DFT results

Crystal	Symmetry	System	Functional	Result
HfTiW2Mo2	Imm2	+1% biaxial strain in the (001) plane	WC	density of states within about 0.2 eV of the Fermi level 0.498 states/eV per atom; energy relative to the unstrained cell 3.065 meV/atom; mean in-plane stress, positive in tension 2.773 GPa
tetragonal gold monochloride	I41/amd	-	PBE0@PBE	theoretical smallest direct gap 2.713 eV